{"formula": "amorphous InGaZnO4 (cooled at 3 K/ps)", "case": "O atom (bonded to 2 In and 1 Zn; 3.92 Å from the defect) at an O vacancy holding one H (charge -1; as H on metal; the missing O was bonded to 2 In and 1 Zn; nearest metals Zn at 1.4 Å, Ga at 1.5 Å, In at 2.4 Å, Zn at 2.9 Å and Zn at 3.5 Å)", "xc": "r²SCAN", "remark": "such values missed their lab check; a learned potential made the glass; metals trap two of the electrons, and in HSE06 such forms are almost never as stable as charge +1", "quadrupole coupling C_Q of ¹⁷O [MHz]": 4.58, "field-gradient asymmetry η": 0.28}